Calculated properties

r²SCAN+rVV10 predicts that the V_Al–O_N complex at the 180° (11-20) domain wall in wurtzite AlN (armchair polarity inversion boundary, defect pair with q = -2 at (0.333, 0.667, 0) and (-0.333, 0.333, 0) in nonpolar parent coordinates, areal pair density 1/(107 Å²)) has a shortest bond of O (at its best place at the wall) of 1.79 Å, a Bader charge of O (at its best place at the wall) of -1.76 e, a shortest bond of O (in its preferred domain) of 1.80 Å and a Bader charge of O (in its preferred domain) of -1.75 e.